DFT results

DFT-HSE06 run on α-tin monoxide, Cr at an interstitial site finished: d_min(Cr–O), q = +1 = 1.95 angstrom, d_min(Cr–O), q = 0 = 1.96 angstrom
transition-state theory on rev-vdW-DF2//r2SCAN+rVV10 run on Cu2O(100) with a bridging OH density of 5.6 nm⁻², as a model of the native oxide on Cu, reaction O-H* + Hf(NMe2)4 → O-Hf(NMe2)3* + HNMe2 (Hf(NMe2)4 = tetrakis(dimethylamido)hafnium) at a full inhibitor layer of bis(dimethylamino)dimethylsilane (bound by SiMe2(NMe2)2 + H* → SiC4H12N* + C2H7N; 1.4 per nm²), 1.43 nm² cell, gas at 10 Pa (remark: not checked against measurements; an unconfirmed saddle; with estimated vibrations) finished: log10 of net reaction events per site per second at 150 °C, disregarding competing reactions = -5.5, log10 of net reaction events per site per second at 250 °C, disregarding competing reactions = -5.5, log10 of net reaction events per site per second at 350 °C, disregarding competing reactions = -5.4
r2SCAN+rVV10 run on NiCl2(10-14), reaction Ni(PMe3)* + PMe3(g) → Ni(PMe3)2* at a top Ni atom (originally bonded to 5 Cl), 1.44 nm² cell (remark: not checked against measurements; another spin state is close in energy) finished: energy of reaction for ligand uptake = -0.36 eV
r2SCAN+rVV10//rev-vdW-DF2 run on breakdown of Al(CH3)2ClF already adsorbed on Al/Rh-terminated RhAl(110) into Al(CH3)ClF* and CH3* (remark: the same calculation in rev-vdW-DF2 missed its lab check; an earlier saddle may be higher) finished: reaction barrier measured from the adsorbed reactant = 0.09 eV
DFT (LDA) run on Nb-substituted orthorhombic Pca2_1 ZrO2 (Nb on 12.5% of cation sites) compensated by vacancies on 3.12% of cation sites, stress-free, one quasi-random Zr27Nb4O64 cell, uniform polarization reversal with oxygen crossing the cation planes, through Pbcm (remark: not checked against measurements) finished: switching barrier Eb = 133.0 meV per formula unit, energy difference between the reversed and initial states at fixed dopant positions = 1.6 meV per formula unit, spontaneous polarization Ps (half the switched charge along c) = 65.5 μC/cm²
DFT-HSE06 run on tetragonal germanium dioxide, O-vacancy-assisted migration of O-site N, path: the lowest for long-range travel, charge +1 (remark: not checked against measurements) finished: migration barrier Em = 2.68 eV
DFT-r2SCAN run on amorphous InGaZnO4 of low density (5.24 g/cm³), O atom (neighbours Ga at 1.85 Å (which has 4 O), In at 2.16 Å (6 O), In at 2.24 Å (6 O), Zn at 2.30 Å (4 O); 2.74 Å from the defect) at interstitial H (charge 0; as H on metal; nearest metals Zn at 1.8 Å, In at 2.7 Å, In at 3.0 Å, Zn at 3.4 Å and Zn at 3.5 Å) (remark: a learned potential made the glass; this form is never the stable one in HSE06) finished: contact hyperfine parameter for O-17 = -19.1 MHz, principal ¹⁷O hyperfine coupling constant of smallest magnitude = -7.5 MHz, principal value of A(¹⁷O) with the second-largest magnitude = -7.8 MHz, principal value of A(¹⁷O) with the largest magnitude = -42.0 MHz
CCSD(T)//PBE0-D3(BJ) run on gas-phase reaction B(NMe2)2 → B(NMe2) + NMe2 (remark: not checked against measurements) finished: bond dissociation enthalpy at 298 K = 314.7 kJ/mol
r2SCAN+rVV10 run on Mo(110) (clean surface), tetrakis(dimethylamido)hafnium adsorbed on a full inhibitor layer of acetic acid (bound by AcOH → C2H3O* + O* + ½ H2; 3.9 per nm²), 1.54 nm² cell finished: shortest H–O distance between the molecule and an inhibitor (H in the molecule, O in the inhibitor) = 2.42 angstrom, height of the precursor Hf atom above the topmost heavy atom of the undisturbed layer = 2.8 angstrom, net molecular charge in the adsorbed state (Bader partitioning) = 0.03 e
r2SCAN+rVV10 run on HBr adsorbed on a free monolayer of WSe2, coverage 0.66 per nm², intact finished: substrate deformation energy E_def,sub = 0.00 eV, molecular deformation energy on adsorption = 0.00 eV, interaction energy between the deformed adsorbate and the deformed surface = -0.18 eV, nonlocal vdW term of the adsorption energy = -0.11 eV, zero-point energy change upon adsorption (ΔZPE) = 0.02 eV, highest harmonic ν̃ of the adsorbate = 2468 cm-1
r2SCAN+rVV10 run on β-PbF2(111), 1.35 nm² cell finished: slab VBM vs. vacuum = -6.68 eV, lowest unoccupied state of the slab, referenced to the vacuum level = -1.91 eV
optB88-vdW//rev-vdW-DF2 run on dissociation CoF* → Co* + F* on Co/Si-terminated CoSi(100) (remark: this method puts whole depositions too far uphill) finished: reaction energy E_rxn, non-interacting separate adsorbates = -0.01 eV